Computed values

With optB88-vdW//rev-vdW-DF2, we obtain for H2 on NiSi2(111) with Si termination and an H precoverage of 7.8 per nm² (surface cell area 1.15 nm²) (remark: the same calculation in rev-vdW-DF2 missed its lab check on clean surfaces) a binding energy to the surface (negative if bound) of -0.06 eV and a weakening of adsorption relative to the clean surface (positive if weaker) of 0.01 eV.

With rev-vdW-DF2 + harmonic transition-state theory, we obtain for inward migration of N at the RuAl(100) surface with Al termination (5.6 at./nm² of adsorbed N (4 per simulation cell), surface-to-subsurface migration of the weakest-bound atom between its most stable sites, final depth up to 2.15 Å, others as surface spectators) (remark: not checked against measurements; the saddle leads to a state with another adatom moved) a decimal logarithm of the rate constant k in reciprocal seconds at 200 °C of -4.5, a decimal logarithm of the rate constant k in reciprocal seconds at 300 °C of -1.5 and a decimal logarithm of the rate constant k in reciprocal seconds at 400 °C of 0.7.

With HSE06 + one-dimensional multiphonon theory, we obtain for an As_O center in zinc(II) oxide (ZnO) (net magnetization 1 μB (q = +4), 0 μB (q = +3)) (remark: it has rearranged away from the named sites; one charge is never the lowest (negative U); the same atoms are lower as another defect; an unsure charge correction; the repulsion is overstated; such values missed their lab check badly, and real capture can be far faster) a hole trapping cross-section at 300 K, direct multiphonon mechanism, trap charge +3 before capture of 9.2e-24 cm², a hole trapping cross-section at 450 K, direct multiphonon mechanism, trap charge +3 before capture of 1.4e-22 cm², a hole capture coefficient Cp at 300 K by direct multiphonon capture, initial charge state +3 of 8.3e-17 cm³/s and an apparent activation energy Eσ for hole capture at charge +3, from the cross-section near 300 K of 0.19 eV.

With PBEsol (partly with r2SCAN force constants) + T-matrix, we obtain for F on C's site in C [Fd-3m] (charge +1) (remark: not checked against measurements; from a small supercell, whose images affect the defect strongly) a lowest phonon scattering resonance frequency (sharp or broad) from phase-shift analysis of 6.6 THz.

With r2SCAN+rVV10, we obtain for the band of the antisymmetric N-C stretch of CH3 bonded to N (mixed with the rock of CH3 bonded to N; the lower in wavenumber of 2 such; one mode per cell) at the reacting site before the step O-Hf(C5H5)(NMe2)2* → O-HfH(C5H5)(NMe2)* + MeN=CH2 (earlier: HfCp(NMe2)3 binds at O-H and loses NMe2 as HNMe2) on hydroxylated α-cristobalite SiO2(101) (single silanols, 4.9 OH/nm²) (cell area 1.6 nm²) an average length of the stretching bonds of 1.462 angstrom, a Cartesian force constant of the bonded pair projected onto the bond axis of 19.1 eV/Å² and a portion of the band attributable to the stated motion of 51 %.

With HSE06 on r2SCAN geometries, we obtain for an O atom (bonded to 3 Ga; 2.85 Å from the defect) at an O vacancy holding one H (charge +1; as H on metal; the missing O was bonded to 1 In and 2 Ga; nearest metals Ga at 1.7 Å, In at 2.2 Å, Ga at 2.4 Å, In at 3.2 Å and Ga at 3.6 Å) in amorphous In-Ga-O with In:Ga = 1:2 (remark: such values missed their lab check; a learned potential made the glass) a ¹⁷O quadrupole coupling C_Q (eQV_zz/h) of 4.61 MHz.

Calculations on an O atom (bonded to 4 In; 3.83 Å from the defect) at an O vacancy holding one H (charge +1; as H on metal; the missing O was bonded to 2 In and 2 Zn; nearest metals Zn at 1.9 Å, In at 2.1 Å, In at 2.2 Å, Zn at 2.3 Å and Zn at 3.0 Å) in amorphous In-Zn-O with In:Zn = 1:1 with r²SCAN (remark: not checked against measurements; a learned potential made the glass; without the cell's charged background, about 0.2 eV higher per unit of positive charge; with the core hole its sign may differ) yield an initial-state O 1s binding energy relative to the average for oxygen in the defect-free film of -0.16 eV and an initial-state O 1s core-level binding energy shift relative to the same atom in the defect-free structure of 0.02 eV.

With LAK on r2SCAN geometries, we obtain for an O atom (bonded to 3 Ga; 2.67 Å from the defect) at an O vacancy with one H 2.6 Å away (charge -1; as H on metal; the missing O was bonded to 4 Ga; the metals nearest to the vacant site are Ga at 1.5 Å, Ga at 1.8 Å, Ga at 2.3 Å, Ga at 2.3 Å and Ga at 3.3 Å) in amorphous Ga2O3 (remark: such values missed their lab check; a learned potential made the glass; metals trap two of the electrons) a ¹⁷O quadrupole coupling C_Q (eQV_zz/h) of 5.91 MHz.

Calculations on the W_Hf–O_i pair in monoclinic hafnium dioxide (charge -1, spin 1/2, about C1 symmetry, nucleus: W with 8 O at 1.96 to 2.33 Å, part of the defect and with the most spin) with PBEsol on HSE06 geometries (remark: transition-metal guests' couplings missed their lab check; the orbital term is left out, and may be large; the isotropic part lacks core polarization) yield an anisotropic ¹⁸³W hyperfine coupling constant b (A∥ = a + 2b) of 32.1 MHz.

Calculations on the La_Hf–Ti_Hf pair in hafnium zirconate (HfZrO4) [No. 7] (polar orthorhombic phase, Hf and Zr in alternate (001) planes, charge 0, spin 1/2, about C1 symmetry, nucleus: O with 1 Hf at 2.13 Å, 1 Ti at 2.16 Å, 1 O at 2.23 Å and 1 Zr at 2.26 Å, with the most spin) with HSE (remark: a lower, rearranged state exists) yield a net p-electron spin within the atom's projector augmented-wave sphere of 0.524 electrons.

Calculations on an O atom (bonded to 1 In, 1 Ga and 1 Zn; 1.68 Å from the defect) at interstitial H (charge +1; as a hydroxyl; nearest metals Zn at 2.4 Å, Ga at 2.4 Å, In at 2.4 Å, In at 2.5 Å and Zn at 2.6 Å) in non-crystalline In–Ga–Zn oxide with [In]:[Ga]:[Zn] = 5:1:3 with r²SCAN (remark: not checked against measurements; a learned potential made the glass; without the cell's charged background, about 0.2 eV higher per unit of positive charge; with the core hole its sign may differ) yield an initial-state O 1s binding energy relative to the average for oxygen in the defect-free film of -0.31 eV and an initial-state O 1s core-level binding energy shift relative to the same atom in the defect-free structure of 0.36 eV.

With ωB97M-V/SMD//B3LYP-D4, we obtain for the aqueous-phase reaction between HF2⁻ and SiH(OSiH3)2–OSiH3 (hydrogen silsesquioxane cluster model) that breaks the Si–O bond (3 added explicit waters, c(etchant) = 1 mol/L, along the associative path) (remark: this method missed its lab check; no saddle was found, so a constrained structure stands in for it) an activation free energy from the separated reactants to the first transition state (Si–F bond formation) at 25 °C of 41.3 kJ/mol.